First-principles data

| Formula | Symmetry | Case | Theory | Remark | Result |
|---|---|---|---|---|---|
| Ga9NAs8 | P31m | neutral As vacancy (site 1 of 3), 36-atom cell | r2SCAN meta-GGA | - | calculated electronic gap between occupied and empty levels 0.000 eV |
| NiWO4 | P2/c | Se substituting for O (next to 1 Ni and 2 W), 1 in 16 | DFT (PBEsol) | not the ground state; doubtful: the moment doesn't fit the electron count, so bands are partly filled on this k-mesh | calculated electronic gap between occupied and empty levels 0.000 eV |
| TiSnS3Se | P3m1 | neutral O interstitial, 36-atom cell | rev-vdW-DF2 | - | calculated electronic gap between occupied and empty levels 0.069 eV |
| Sn₂Ge₃SeTe₄ | Cm | neutral V_Te (site 1 of 4), periodic cell with 30 atoms | HSE06 hybrid DFT | - | calculated electronic gap between occupied and empty levels 0.000 eV |
| Hg2ZnSTe2 | Cm | Sb substituting for Te (site 2 of 4), 1 in 12 | r2SCAN+rVV10 | - | calculated electronic gap between occupied and empty levels 0.000 eV |
| BiTeO₃I | P2₁/c | Sn_Bi, site fraction 1/4 | ωB97X | - | calculated electronic gap between occupied and empty levels 5.312 eV; net spin magnetization integrated over the cell 1 μB; maximum site-projected spin moment 0.388 μB |
| beta-SeO₂ | - | Fe_Se (site 1 of 2), 12.5% Fe-doped | DD-r2SCANH | - | calculated electronic gap between occupied and empty levels 1.240 eV; net spin magnetization integrated over the cell 4 μB; maximum site-projected spin moment 3.908 μB |
| fergusonite YNbO4 | C2/c | Sc substituting for Nb, 1 in 4 | DD-RSH-CAM | - | calculated electronic gap between occupied and empty levels 3.853 eV; net spin magnetization integrated over the cell 2 μB; maximum site-projected spin moment 0.862 μB |
| VTa₂O₆ | P4₂/mnm | - | BEEF-vdW | not the ground state | calculated electronic gap between occupied and empty levels 0.107 eV |
| Al₃In₃Y₂N₈ | P-4 | neutral V_Y (site 2 of 2), periodic cell with 32 atoms | HSE06 hybrid DFT | doubtful | calculated electronic gap between occupied and empty levels 0.234 eV |
| Al₄Ga₂N₃P₃ | Cm | Fe_Ga (4-fold site), site fraction 1/4 | DFT (PBEsol) | - | calculated electronic gap between occupied and empty levels 0.000 eV |
| BiAuLa | P6₃/mmc | - | HSE06 hybrid DFT | - | calculated electronic gap between occupied and empty levels 0.000 eV |